First-principles data

compound, symmetry, system, theory, remark, result
K2IrF6, P-3m1, "(0001) surface, ending in K over 3 F, from the bulk band edges", HSE06 hybrid DFT, -, E_vac − E_VBM 6.68 eV
SrMg5P4, P-3m1, "(10-10) surface, ending in half a plane of SrMg over Mg2P2, from the bulk band edges", r2SCAN meta-GGA, -, E_vac − E_VBM 3.33 eV
monoclinic HfO2, -, substitutional nitrogen on the oxygen site paired with substitutional calcium on the hafnium site, r2SCAN meta-GGA, the host may rearrange around Ca_Hf–N_O(+4); Ca_Hf–N_O(+4) may not be converged; the host may rearrange around Ca_Hf(0), "complex binding energy (Ca_Hf^{0} + N_O^{4+} -> (Ca_Hf-N_O)^{4+}, positive means attraction) 1.80 eV"
La6SnP4(010), "Cmcm, No. 63", "terminated by Sn (out of LaSn), with 2 La, La (out of LaSn) and 2 P beneath", r²SCAN+rVV10, -, specific surface energy 1.44 J/m2
CaTi2O5, Pbam, "interstitial H, in the growth that favours it most", r²SCAN with HSE06 band edges, -, defect formation energy at the valence band maximum (q = +1) -1.93 eV; defect formation energy at the valence band maximum (q = 0) 1.76 eV; defect formation energy at the valence band maximum (q = -1) 5.55 eV
SrThBr6, "Pmma, No. 51", "strontium vacancy, in the growth that favours it most", r²SCAN+rVV10 with HSE06 band edges, -, defect formation energy at the valence band maximum (q = 0) 3.07 eV; defect formation energy at the valence band maximum (q = -1) 3.86 eV; defect formation energy at the valence band maximum (q = -2) 5.24 eV
TeSe5, "C2, No. 5", "substitutional bromine on the selenium site, site 4c at 0.11 0.61 0.34", r²SCAN+rVV10 with HSE06 band edges, -, "zero-phonon line (ZPL) for hole capture at q = 0 0.71 eV; reorganization energy for hole capture by the q = 0 defect 0.36 eV; ⟨ħω⟩ (h⁺ capture, initial q = 0) 8 meV; lower limit of the Huang-Rhys parameter for hole capture at q = 0 44.2; classical barrier for nonradiative hole capture in charge state 0 0.09 eV; peak emission energy Eem for hole capture at charge 0 (if radiative) 0.35 eV"
K2PbO2, P-1, "(01-1) surface, ending in 2 K over K2PbO3", r2SCAN meta-GGA, -, specific surface energy 0.16 J/m2
α-NaAsF6(10-14), -, "F-terminated, with F beneath", r2SCAN meta-GGA, -, "surface relaxation Δz of the outer F atoms (relative to the slab center, outward positive) 0.04 Å"
Sr2Si5N8, "Pmn2_1, No. 31", "neutral nitrogen vacancy, site 4b at 0.25 0.09 0.7, N-rich", r2SCAN meta-GGA, -, unrelaxed formation energy E_f 4.98 eV; variation of the total magnetic moment 1 μ_B
monoclinic Ga2O3, -, substitutional sulfur on the oxygen site paired with substitutional sulfur on the oxygen site, HSE06 hybrid DFT, shallow levels aren't counted, most negative thermodynamically stable charge state 0 e
K2ZrGe2O7, C2/c, "O vacancy, site 4e at 0 0.14 0.25, in the growth that favours it most", r²SCAN with HSE06 band edges, further charges may be stable, defect formation energy at mid-gap 0.52 eV